[RPBE] diffusion of the interstitial H along the Σ13 (510)[001] symmetric tilt grain boundary in rock-salt TiN (remark: not checked against measurements; a path might leave an antisite behind): lowest activation energy for migration along the boundary minus that in the bulk = 0.64 eV
[PBEsol] diffusion of the pair of substitutional Cu and a vacancy on Ta sites along the (0001) twin boundary in WC-type TaN (remark: not checked against measurements; not relaxed in its magnetic state): lowest activation energy for migration along the boundary minus that in the bulk = -0.05 eV, migration barrier in the easiest direction minus the bulk's, plus the segregation energy = -1.42 eV